{"compound": "Ba2PCl", "space_group": "R-3m, No. 166", "method": "PET-OMAD-S (machine-learned potential)", "remark": "without LO-TO splitting", "highest Γ-point phonon frequency [1/cm]": 218}
{"compound": "Cs3KRb2Au3Br3", "space_group": "Cm, No. 8", "method": "PET-MAD-S 1.6 (machine-learned potential)", "remark": "without LO-TO splitting", "highest Γ-point phonon frequency [1/cm]": 102}
{"compound": "ScNbS4", "space_group": "P2/c, No. 13", "method": "DFT-HSE06", "remark": "without LO-TO splitting", "highest Γ-point phonon frequency [1/cm]": 432}
{"compound": "TiMoPtAl3", "space_group": "Amm2, No. 38", "method": "PET-OMat-S (machine-learned potential)", "remark": "without LO-TO splitting", "highest Γ-point phonon frequency [1/cm]": 358}
{"compound": "Hf3Zn", "space_group": "Pm-3m", "method": "DFT-HSE06", "remark": "without LO-TO splitting", "highest Γ-point phonon frequency [1/cm]": 144}
{"compound": "Ti4MoIr3", "space_group": "I4/mmm, No. 139", "method": "PET-OMat-S (machine-learned potential)", "remark": "without LO-TO splitting", "highest Γ-point phonon frequency [1/cm]": 340}
{"compound": "Cu3AuN", "space_group": "Pm-3m, No. 221", "method": "PET-OMAD-S (machine-learned potential)", "remark": "without LO-TO splitting", "highest Γ-point phonon frequency [1/cm]": 563}
{"compound": "Hf3N4", "space_group": "C2/m, No. 12", "method": "DFT-r2SCAN", "remark": "without LO-TO splitting", "highest Γ-point phonon frequency [1/cm]": 769}
{"compound": "TiGe2", "space_group": "I4/mmm, No. 139", "method": "DFT-PBEsol", "remark": "without LO-TO splitting", "highest Γ-point phonon frequency [1/cm]": 201}
{"compound": "In6P3AsSb2", "space_group": "P3m1, No. 156", "system": "-1.5% uniaxial strain along [1-100]", "method": "PET-OMat-S (machine-learned potential)", "remark": "without LO-TO splitting", "highest Γ-point phonon frequency [1/cm]": 297}
{"compound": "α-VIr", "space_group": "Cmmm", "system": "-2.4% uniaxial strain along [010]", "method": "DFT-r2SCAN", "remark": "without LO-TO splitting", "highest Γ-point phonon frequency [1/cm]": 340}
{"compound": "Zn2SnSe4", "space_group": "I-4, No. 82", "method": "r²SCAN+D3(BJ)", "remark": "without LO-TO splitting", "highest Γ-point phonon frequency [1/cm]": 247}
{"compound": "AgAuCl4", "space_group": "C2/c", "system": "+1% biaxial strain in the (001) plane", "method": "PET-OMAD-S+D3(BJ) (machine-learned potential)", "remark": "without LO-TO splitting", "highest Γ-point phonon frequency [1/cm]": 350}
{"compound": "FeSi-type RuSi", "space_group": "P2_13, No. 198", "system": "-1% biaxial strain in the (111) plane", "method": "GAM", "remark": "without LO-TO splitting", "highest Γ-point phonon frequency [1/cm]": 488}
{"compound": "KGaTe2", "space_group": "I-42d, No. 122", "method": "PET-OMat-S (machine-learned potential)", "remark": "without LO-TO splitting", "highest Γ-point phonon frequency [1/cm]": 203}
{"compound": "K2LaBiS4", "space_group": "P2/m, No. 10", "method": "DFT-PBEsol", "remark": "without LO-TO splitting", "highest Γ-point phonon frequency [1/cm]": 255}
{"compound": "Bi2SiO5", "space_group": "Cmc2_1, No. 36", "system": "-1% uniaxial strain along [100]", "method": "DFT-PBEsol", "remark": "without LO-TO splitting", "highest Γ-point phonon frequency [1/cm]": 1004}
{"compound": "LiRh2Al", "space_group": "Fm-3m, No. 225", "method": "DFT-r2SCAN", "remark": "without LO-TO splitting", "highest Γ-point phonon frequency [1/cm]": 458}
{"compound": "NaInO2", "space_group": "I-42d", "method": "DFT-r2SCAN", "remark": "without LO-TO splitting", "highest Γ-point phonon frequency [1/cm]": 618}
{"compound": "AsS2", "space_group": "C2/m, No. 12", "method": "HSE06+D3(BJ)", "remark": "without LO-TO splitting", "highest Γ-point phonon frequency [1/cm]": 517}
{"compound": "CdO2", "space_group": "Pa-3, No. 205", "system": "on the lattice of ZnO2", "method": "DFT-r2SCAN", "remark": "without LO-TO splitting", "highest Γ-point phonon frequency [1/cm]": 1066}
{"compound": "CsAg2ScP2O8", "space_group": "P-3m1, No. 164", "system": "on the lattice of CsK2ScP2O8", "method": "DFT-PBEsol", "remark": "without LO-TO splitting", "highest Γ-point phonon frequency [1/cm]": 1068}
{"compound": "Al3B2As5", "space_group": "R3m, No. 160", "system": "-2.4% biaxial strain in the (10-10) plane", "method": "DFT-HSE06", "remark": "without LO-TO splitting", "highest Γ-point phonon frequency [1/cm]": 708}
{"compound": "tau-MnAl", "space_group": "P4/mmm", "system": "-0.8% biaxial strain in the (110) plane", "method": "DFT-PBEsol", "remark": "without LO-TO splitting", "highest Γ-point phonon frequency [1/cm]": 350}